Formula & Space group & Method & Result \\
\hline
SrNiPdGa$_{5}$ & Imm2 & r²SCAN & K$_{0}$ 78 GPa \\
NbMo$_{4}$Ir$_{5}$ & P4/mmm & r²SCAN & average partial charge on niobium by Bader partitioning 1.14 e; average partial charge on molybdenum by Bader partitioning 0.87 e; average partial charge on iridium by Bader partitioning -0.93 e \\
rutile TaO2 & P42/mnm & r²SCAN & imaginary part of the interband dielectric function at 3 eV 0.29; imaginary part of the interband dielectric function at 5 eV 3.0 \\
ScFeOs & Imma & r²SCAN & volume-normalized absorption cross section of a small nanosphere in water (400–700 nm) 13 μm²/μm³; volume-normalized absorption cross section of a small nanosphere in water (700–1350 nm) 3.6 μm²/μm³ \\
Ir$_{7}$Si & Fm$\bar{3}$m & r²SCAN & Ir 5d orbital occupancy per atom 7.9; occupied Ir 5d band center relative to the Fermi level -3.82 eV; Si 3p orbital occupancy per atom 2.7; occupied Si 3p band center relative to the Fermi level -5.74 eV \\
Ti3Ni3Rh & P63/m & r²SCAN & imaginary part of the interband dielectric function at 0.5 eV 57; imaginary part of the interband dielectric function at 0.75 eV 42; imaginary part of the interband dielectric function at 1 eV 33; imaginary part of the interband dielectric function at 1.25 eV 32; imaginary part of the interband dielectric function at 1.5 eV 31; imaginary part of the interband dielectric function at 2 eV 30 \\
Mg$_{2}$In$_{7}$ & P$\bar{3}$1m & r²SCAN & d$_{NN}$(Mg–In) 3.12 Å; distance between nearest indium atoms 3.13 Å \\
Sr$_{2}$PuS$_{4}$ & Pbam & r2SCAN+rVV10 & magnitude of the Pu spin magnetic moment with spin-orbit coupling 3.80 Bohr magnetons; total spin moment M$_{spin}$ with spin–orbit coupling (SOC) 3.86 μB per formula unit \\
Ni2PtP & Cmcm & r²SCAN & plasma frequency ω$_{p}$ 4.18 eV; v$_{F}$,rms 4.58 ×10⁵ m/s; product of resistivity and mean free path 13.4 ×10⁻¹⁶ Ω m²; smallest intraband plasma frequency 3.53 eV; Drude plasma energy (maximum over directions) 5.22 eV; ρ × λ (best axis) 8.67 ×10⁻¹⁶ Ω m² \\
Hg4CdSe5 & I-4m2 & r2SCAN+rVV10 & density of states at the Fermi level with spin-orbit coupling 0.00 per eV per atom \\
AgCuPd$_{2}$F$_{8}$ & C2/m & r2SCAN+U & total magnetic moment per atom 0.00 Bohr magnetons per atom \\
ScNi$_{5}$P & P4/mmm & r²SCAN & average partial charge on scandium by Bader partitioning 1.52 e; average partial charge on nickel by Bader partitioning -0.24 e; average partial charge on phosphorus by Bader partitioning -0.35 e \\
Bi$_{3}$AsO$_{7}$ & P$\bar{1}$ & r²SCAN & effective mass of electrons at an angle of 2° to [011] 0.55 mₑ; effective mass of electrons at an angle of 3° to [01$\bar{1}$] 0.62 mₑ; m$_{e}$* (2° from a*) 1.9 mₑ \\
La2Pt3Al5 & Cmc21 & r²SCAN & average partial charge on lanthanum by Bader partitioning 1.40 e; average partial charge on platinum by Bader partitioning -3.24 e; average partial charge on aluminum by Bader partitioning 1.38 e \\
UIBr$_{2}$ & Cmcm & r2SCAN+rVV10 & mean energy of the filled bromine 4p states measured from the valence band edge -4.29 eV \\
NbBr$_{3}$F$_{6}$ & P$\bar{1}$ & r2SCAN+rVV10 & hole effective mass at 5 degrees from the crystallographic a direction 2.5 mₑ; m$_{h}$* at 20° from [011] 12 mₑ; m$_{h}$* at 3° from [01$\bar{1}$] 31 mₑ \\